First-principles data

the gas-phase dissociative ionization e⁻ + GaH3(OMe2) → GaH2(OMe2) + H⁺ + 2 e⁻ was studied in CCSD(T)//ωB97X-D3(BJ) (remark: not checked against measurements), where its thermodynamic threshold energy at 0 K equals 17.16 eV. subsurface interstitial H under the stepped Mo(321) surface (the most weakly bound atom of an adsorbed layer of 14.4 H atoms/nm² (8 per cell), with the others left on the surface, most stable site 2.15 to 4.3 Å deep) was studied in RPBE on rescaled rev-vdW-DF2 geometries (remark: the same calculation in rev-vdW-DF2 missed its lab check on pure metals), where its energy relative to the H adatom equals 1.01 eV. Off-center N on Os's site in Os2Al3 (I4/mmm) was studied in PBEsol + defect scattering theory (remark: not checked against measurements; spin-orbit coupling would change it), where its orientationally averaged specific residual resistivity (dilute limit) equals 62.9 μΩ cm per at.%. Rh3 cluster on Ir(111) (adsorbed without reacting with the surface) was studied in RPBE (remark: the same calculation in r2SCAN+rVV10 missed its lab check), where its energy of the heaped or upright form less the flat-lying form equals 1.64 eV.